{"formula": "bare W(110)", "case": "reaction [C2H3O2]* + MoOCl4 → Cl* + [C2H3O2]MoOCl3* at a full inhibitor layer of acetic acid (bound by AcOH → C2H3O2* + ½ H2; 7.4 per nm²), 1.48 nm² cell", "xc": "rev-vdW-DF2//r²SCAN+rVV10", "remark": "not checked against measurements; from a constrained structure, not a true saddle; its electronic state is in doubt", "transition-state energy (relative to the separated reactants) [eV]": 2.47}
{"formula": "hydroxylated m-ZrO2(-111) slab carrying 4.5 bridging OH per nm²", "case": "reaction O-H* + Hf(NMe2)4 → O-Hf(NMe2)3* + HNMe2 (Hf(NMe2)4 = tetrakis(dimethylamido)hafnium) at a full inhibitor layer of bis(dimethylamino)dimethylsilane (bound by SiMe2(NMe2)2 + H* → SiC4H12N* + C2H7N; 2.3 per nm²), cell footprint 1.33 nm²", "xc": "ωB97M-V//r²SCAN+rVV10", "remark": "not checked against measurements; from a constrained structure, not a true saddle; the reference layer relaxed to a lower form", "transition-state energy (relative to the separated reactants) [eV]": 4.47, "activation barrier (from the adsorbed state) [eV]": 5.14, "shift of the transition-state energy by the inhibitor (inhibited less uninhibited surface, each at its best site) [eV]": 7.11}
{"formula": "a-Si2N2O", "case": "reaction Si-N + NH3 → Si-NH2 + H-N of one molecule with one Si-N bond, for one 1.79 Å Si–N bond chosen for its low-energy transition state, attacked Si coordinated by 4 N, leaving N by 3 Si, Si–N–Si angles 93° and 156° to that bond", "xc": "PBE0-D3(BJ) on r²SCAN+rVV10 geometries", "remark": "barely checked against measurements; a learned potential made the glass; probably about 0.2 eV too low, to judge by coupled cluster on molecules", "transition-state energy (relative to the free gas and the empty glass) [eV]": -0.07, "activation barrier (from the molecule's lowest state beside the bond) [eV]": 0.42}
{"formula": "a-Al2O3 (7.2 OH/nm²)", "case": "reaction O-H* + MoCl5 → O-MoCl4* + HCl at a full inhibitor layer of butylphosphonic acid (bound by BuPO3H2 + OH* → PC4H10O3* + H2O; 5.4 per nm²), cell footprint 1.11 nm²", "xc": "r²SCAN+rVV10", "remark": "not checked against measurements; from a constrained structure, not a true saddle; one patch of a glass that a learned potential made; the reference layer relaxed to a lower form; the slab has a lower form", "transition-state energy (relative to the separated reactants) [eV]": 8.91, "activation barrier (from the adsorbed state) [eV]": 9.43, "shift of the transition-state energy by the inhibitor (inhibited less uninhibited surface, each at its best site) [eV]": 10.23}
{"formula": "bare Ru(0001)", "case": "reaction Hf(NMe2)4 → C8H23HfN4* + H* (by C-H scission; Hf(NMe2)4 = tetrakis(dimethylamido)hafnium) at a full inhibitor layer of acetic acid (bound by AcOH → C2H3O2* + ½ H2; 7.6 per nm²), less one molecule per cell,, 1.57 nm² cell", "xc": "optB88-vdW//r²SCAN+rVV10", "remark": "not checked against measurements; an unconfirmed saddle", "transition-state energy (relative to the separated reactants) [eV]": 0.33, "activation barrier (from the adsorbed state) [eV]": 1.12, "shift of the transition-state energy by the inhibitor (inhibited less uninhibited surface, each at its best site) [eV]": 3.05}
{"formula": "amorphous Si3N4 film surface with NH2 and NH site densities of 4.3 and 4.3 nm⁻², respectively", "case": "reaction N-H* + Ru(EtCp)2 → N-Ru(EtCp)* + EtCpH (Ru(EtCp)2 = bis(ethylcyclopentadienyl)ruthenium) at a full inhibitor layer of 1,2,4-triazole (bound by triazole + NH2* → C2H2N3* + NH3; 3.4 per nm²), less one molecule per cell,, cell footprint 1.16 nm²", "xc": "r²SCAN+rVV10", "remark": "not checked against measurements; its edge-sharing tetrahedra may be unusually reactive; one patch of a glass that a learned potential made; the slab has a lower form", "transition-state energy (relative to the separated reactants) [eV]": 2.07, "activation barrier (from the adsorbed state) [eV]": 3.19, "shift of the transition-state energy by the inhibitor (inhibited less uninhibited surface, each at its best site) [eV]": 0.45, "reaction energy (from the separated reactants to the adsorbed products) [eV]": 1.12, "reaction energy (from the separated reactants to the separated products) [eV]": 2.02}
{"formula": "a-HfO2 (6.7 OH/nm²)", "case": "reaction O-H* + HfCp2Me2 → O-Hf(C5H5)Me2* + CpH (HfCp2Me2 = bis(cyclopentadienyl)dimethylhafnium) at a full inhibitor layer of aniline (bound by aniline + OH* → C6H6N* + H2O; 4.2 per nm²), less one molecule per cell,, cell footprint 1.19 nm²", "xc": "HSE06-D3(BJ)//r²SCAN+rVV10", "remark": "not checked against measurements; a surface atom is drawn up, over an unknown barrier; an unconfirmed saddle; one patch of a glass that a learned potential made", "transition-state energy (relative to the separated reactants) [eV]": 1.97, "activation barrier (from the adsorbed state) [eV]": 2.82, "shift of the transition-state energy by the inhibitor (inhibited less uninhibited surface, each at its best site) [eV]": 2.11}
{"formula": "a-SiO2 (4.1 OH/nm²)", "case": "reaction MoOF4 → MoOF3* + F* at a full inhibitor layer of acetic acid (bound by AcOH + OH* → C2H3O2* + H2O; 3.4 per nm²), cell footprint 1.45 nm²", "xc": "rev-vdW-DF2//r²SCAN+rVV10", "remark": "not checked against measurements; one patch of a glass that a learned potential made; the slab has a lower form", "transition-state energy (relative to the separated reactants) [eV]": 0.73, "activation barrier (from the adsorbed state) [eV]": 1.60, "shift of the transition-state energy by the inhibitor (inhibited less uninhibited surface, each at its best site) [eV]": 0.79, "reaction energy (from the separated reactants to the adsorbed products) [eV]": 0.60}
{"formula": "bare TiN(100)", "case": "reaction RuO4 → RuO3* + O* at a full inhibitor layer of thiophene (bound by thiophene → C4H3S* + ½ H2; 3.9 per nm²), less one molecule per cell,, 1.78 nm² cell", "xc": "r²SCAN+rVV10", "remark": "not checked against measurements; an unconfirmed saddle; its electronic state is in doubt; other bonds change too", "transition-state energy (relative to the separated reactants) [eV]": -6.11, "shift of the transition-state energy by the inhibitor (inhibited less uninhibited surface, each at its best site) [eV]": 0.88}
{"formula": "clean (110) facet of Mo", "case": "reaction MoO2Cl2 → MoO2Cl* + Cl* at a full inhibitor layer of pivalic acid (bound by tBuCOOH → C5H9O* + O* + ½ H2; 2.6 per nm²), cell footprint 1.54 nm²", "xc": "rev-vdW-DF2//r²SCAN+rVV10", "remark": "not checked against measurements; the top may be a constrained point on the way into the layer", "transition-state energy (relative to the separated reactants) [eV]": 0.11}
{"formula": "hydrogenated amorphous silicon carbonitride (SiCN:H) with 39% H (modelled as Si36N22C28H54)", "case": "reaction Si-CH3 + H2O → Si-OH + CH4 of one molecule with one Si-CH3 bond, at one 1.86 Å bond picked as typical, with the attacked Si bonded to 2 N and 2 C, and the leaving C to 3 H and 1 Si at angles of 110°, 110° and 113° to the bond", "xc": "PBE0-D3(BJ) on r²SCAN+rVV10 geometries", "remark": "barely checked against measurements; the glass is a bond-switching model; probably about 0.2 eV too low, to judge by coupled cluster on molecules", "transition-state energy (relative to the free gas and the empty glass) [eV]": 1.84, "activation barrier (from the molecule's lowest state beside the bond) [eV]": 2.31}
{"formula": "a-TiO2", "case": "reaction Ti-O + NH3 → Ti-NH2 + H-O of one molecule with one Ti-O bond, attack at the Ti of one TiO6 unit, 2.02 Å bond taken as typical, leaving O shared by 3 Ti at 109° and 129° to this bond", "xc": "PBE0-D3(BJ) on r²SCAN+rVV10 geometries", "remark": "barely checked against measurements; a learned potential made the glass; other bonds change too; probably about 0.2 eV too low, to judge by coupled cluster on molecules; the search is unsure in glasses with a metal; the attacked bond doesn't fully break", "transition-state energy (relative to the free gas and the empty glass) [eV]": 2.35, "activation barrier (from the molecule's lowest state beside the bond) [eV]": 0.91}